Simulation summary

r2SCAN meta-GGA run on Co2Ni2Pt5 (I4/mmm, no. 139) finished: formation energy = -0.14 eV atom⁻¹